* monoclinic SrBiO2(NO3) (Cm, no. 8), conduction-band electrons: HSE06 + SOC thermopower at 900 K for a doping level of 1e+18 cm⁻³ -738 μV K⁻¹, thermopower at 900 K for a doping level of 1e+19 cm⁻³ -540 μV K⁻¹, thermopower at 900 K for a doping level of 1e+20 cm⁻³ -342 μV K⁻¹, thermopower at 900 K for a doping level of 1e+21 cm⁻³ -151 μV K⁻¹
* tetragonal AgInGeSe4 (I-4, no. 82), positive charge carriers (holes): r2SCAN + SOC thermopower at 900 K for a doping level of 1e+18 cm⁻³ 791 μV K⁻¹, thermopower at 900 K for a doping level of 1e+19 cm⁻³ 595 μV K⁻¹, thermopower at 900 K for a doping level of 1e+20 cm⁻³ 398 μV K⁻¹, thermopower at 900 K for a doping level of 1e+21 cm⁻³ 206 μV K⁻¹
* tetragonal Cd4TeSeS2 (I-42m, no. 121), positive charge carriers (holes): HSE06 + SOC thermopower at 900 K for a doping level of 1e+18 cm⁻³ 678 μV K⁻¹, thermopower at 900 K for a doping level of 1e+19 cm⁻³ 481 μV K⁻¹, thermopower at 900 K for a doping level of 1e+20 cm⁻³ 292 μV K⁻¹, thermopower at 900 K for a doping level of 1e+21 cm⁻³ 138 μV K⁻¹
* trigonal AgSb(PO4)2 (P-3, no. 147), conduction-band electrons: HSE06 + SOC thermopower at 900 K for a doping level of 1e+18 cm⁻³ -561 μV K⁻¹, thermopower at 900 K for a doping level of 1e+19 cm⁻³ -364 μV K⁻¹, thermopower at 900 K for a doping level of 1e+20 cm⁻³ -178 μV K⁻¹, thermopower at 900 K for a doping level of 1e+21 cm⁻³ -39 μV K⁻¹
* YAsS (Pnma), holes: r2SCAN + SOC (remark: The undoped crystal's own electrons and holes change the coefficient by 10 μV/K or more up to 10¹⁹ per cm³ at 300 K, up to 10¹⁹ at 600 K and up to 10²⁰ at 900 K, and the second set's often at heavier doping and lower temperature too. Those values, of which some even have their sign reversed, hang on the gap, and on giving electrons and holes the same relaxation time. r2SCAN usually makes a gap too narrow. HSE06 gives these bands a gap of 0.09 eV) thermopower at 900 K for a doping level of 1e+18 cm⁻³ -66 μV K⁻¹, thermopower at 900 K for a doping level of 1e+19 cm⁻³ -44 μV K⁻¹, thermopower at 900 K for a doping level of 1e+20 cm⁻³ 87 μV K⁻¹, thermopower at 900 K for a doping level of 1e+21 cm⁻³ 98 μV K⁻¹
* rhombohedral Mg2TiSnO6 (R3, no. 146), conduction-band electrons: HSE06 + SOC thermopower at 900 K for a doping level of 1e+18 cm⁻³ -776 μV K⁻¹, thermopower at 900 K for a doping level of 1e+19 cm⁻³ -578 μV K⁻¹, thermopower at 900 K for a doping level of 1e+20 cm⁻³ -380 μV K⁻¹, thermopower at 900 K for a doping level of 1e+21 cm⁻³ -187 μV K⁻¹
* Ba2TiSi2O8 (P4bm), electrons: HSE06 + SOC thermopower at 900 K for a doping level of 1e+18 cm⁻³ -758 μV K⁻¹, thermopower at 900 K for a doping level of 1e+19 cm⁻³ -560 μV K⁻¹, thermopower at 900 K for a doping level of 1e+20 cm⁻³ -361 μV K⁻¹, thermopower at 900 K for a doping level of 1e+21 cm⁻³ -157 μV K⁻¹
* orthorhombic LiClO4 (Pnma, no. 62), positive charge carriers (holes): HSE06 + SOC thermopower at 900 K for a doping level of 1e+18 cm⁻³ 832 μV K⁻¹, thermopower at 900 K for a doping level of 1e+19 cm⁻³ 633 μV K⁻¹, thermopower at 900 K for a doping level of 1e+20 cm⁻³ 435 μV K⁻¹, thermopower at 900 K for a doping level of 1e+21 cm⁻³ 238 μV K⁻¹
* monoclinic BiPO4 (P21/m, no. 11), positive charge carriers (holes): HSE06 + SOC thermopower at 900 K for a doping level of 1e+18 cm⁻³ 723 μV K⁻¹, thermopower at 900 K for a doping level of 1e+19 cm⁻³ 525 μV K⁻¹, thermopower at 900 K for a doping level of 1e+20 cm⁻³ 330 μV K⁻¹, thermopower at 900 K for a doping level of 1e+21 cm⁻³ 164 μV K⁻¹
* cotunnite-type PbBr2, positive charge carriers (holes): HSE06 + SOC thermopower at 900 K for a doping level of 1e+18 cm⁻³ 849 μV K⁻¹, thermopower at 900 K for a doping level of 1e+19 cm⁻³ 650 μV K⁻¹, thermopower at 900 K for a doping level of 1e+20 cm⁻³ 452 μV K⁻¹, thermopower at 900 K for a doping level of 1e+21 cm⁻³ 253 μV K⁻¹
* RbSr4(BO3)3 (Ama2), holes: HSE06 + SOC (remark: The holes are so heavy that they may hop rather than move in bands, which the calculation assumes) thermopower at 900 K for a doping level of 1e+18 cm⁻³ 773 μV K⁻¹, thermopower at 900 K for a doping level of 1e+19 cm⁻³ 574 μV K⁻¹, thermopower at 900 K for a doping level of 1e+20 cm⁻³ 375 μV K⁻¹, thermopower at 900 K for a doping level of 1e+21 cm⁻³ 172 μV K⁻¹
* monoclinic NaNbO2F2 (P21/c, no. 14), positive charge carriers (holes): r2SCAN + SOC (remark: The holes are so heavy that they may hop rather than move in bands, which the calculation assumes) thermopower at 900 K for a doping level of 1e+18 cm⁻³ 853 μV K⁻¹, thermopower at 900 K for a doping level of 1e+19 cm⁻³ 655 μV K⁻¹, thermopower at 900 K for a doping level of 1e+20 cm⁻³ 456 μV K⁻¹, thermopower at 900 K for a doping level of 1e+21 cm⁻³ 257 μV K⁻¹